Computed values

| Formula | Space group | System | Method | Remark | Result |
|---|---|---|---|---|---|
| Rh2CoSe6 | C2/m | - | MACE-MPA-0 (machine-learned potential) | - | bulk modulus 98 GPa |
| Cr4Fe | C2/m | - | GGA-PBEsol | - | lowest optical phonon at the zone centre (negative if imaginary) 157.8 cm⁻¹ |
| MgZnSSe | Cm | Cu substituting for Zn (next to 1 S and 3 Se), 1 in 8 | r²SCAN+D3(BJ) | - | net spin moment of the cell 1 μB; largest spin moment on one atom 0.366 μB |
| ScAu4Zn3 | P4/mmm | neutral Sc on the Au site, vs. pure elements, 32 atoms/cell | TM | doubtful: it includes the strain energy of another functional's geometry | defect formation energy 0.0 eV |
| In2GaP3 | Pmm2 | Ge atom occupying a P lattice site (site 4 of 4), 1 out of 12 | r²SCAN | doubtful | net spin moment of the cell 0.194 μB; largest spin moment on one atom 0.027 μB |
| HfSnSi2O8 | Cmmm | neutral Hf on the Si site, 24-site supercell | GGA-PBEsol | - | computed widest gap near the Fermi level 3.105 eV; computed gap between filled and empty levels 3.105 eV |
| TiRu3RhAl3 | P4mm | - | HSE | doubtful | density of states within about 0.2 eV of the Fermi level 0.305 states/eV per atom |
| La4AlSn3 | Pmm2 | - | DFT-LDA | - | density of states within about 0.4 eV of the Fermi level 0.843 states/eV per atom |
| Ag6InAl | R-3 | neutral In vacancy, 32-atom cell | TM | - | density of states within about 0.4 eV of the Fermi level 0.311 states/eV per atom |
| TaGa2Al | I4/mmm | (1 0 0) surface plane, 15.2-Å-thick slab | HSE03 | - | density of states within about 0.2 eV of the Fermi level 0.286 states/eV per atom |
| PdSe6Br2 | P-1 | neutral vacancy on the Br sublattice, vs. pure elements, 27 atoms/cell | rVV10 | - | defect formation energy 2.3 eV |
| Sn3GeSi2 | Cm | neutral Sn on the Ge site, vs. pure elements, 36 atoms/cell | r²SCAN | - | defect formation energy 0.1 eV |